| Crystal | Symmetry | System | Functional | Density of states within about 0.4 eV of the Fermi level [states/eV per atom] |
|---|---|---|---|---|
| ThCr2Si2-type Rh2BaAs2 | I4/mmm, #139 | - | r2SCAN | 0.668 |
| GaBaP2O8 | C2/m, #12 | - | HSE06 | 0.433 |
| Al2CuIr | Cmme, #67 | neutral Al_Cu, 32-atom supercell | vdW-DF2 | 0.253 |
| SnAl4Y | F-43m, #216 | neutral V_Sn, 48-atom supercell | r2SCAN | 0.564 |